At the dielectric-dependent PBE0 level, amorphous Mg0.6Al0.4O1.2 on 4H-SiC (remark: a learned potential made the glass) shows a calculated band gap of the dielectric of 6.40 eV.
At the dielectric-dependent PBE0 level, a-Ta₀.₈Hf₀.₂O₂.₄ on 4H-SiC (remark: a learned potential made the glass) shows a calculated band gap of the dielectric of 5.76 eV.
According to dielectric-dependent PBE0, a-NbYO₄ on GaN (remark: a learned potential made the glass) has a calculated band gap of the dielectric of 5.45 eV.
At the dielectric-dependent PBE0 level, a-Ge₀.₉Si₀.₁O₁.₂₂N₀.₅₂ on GaN (remark: a learned potential made the glass) shows a calculated band gap of the dielectric of 4.81 eV.
At the dielectric-dependent PBE0 level, a-Sr₂Ta₂O₇ on 4H-SiC (remark: a learned potential made the glass) shows a calculated band gap of the dielectric of 6.27 eV.
According to dielectric-dependent PBE0, amorphous Ga2O3 on GaN (remark: a learned potential made the glass) has a calculated band gap of the dielectric of 4.69 eV.
At the dielectric-dependent PBE0 level, amorphous Al0.7Ti0.3O1.65 on GaN (remark: a learned potential made the glass) shows a calculated band gap of the dielectric of 6.06 eV.
According to dielectric-dependent PBE0, a-Al₀.₅Sc₀.₅O₀.₉₁N₀.₃₉ on GaN (remark: a learned potential made the glass) has a calculated band gap of the dielectric of 4.89 eV.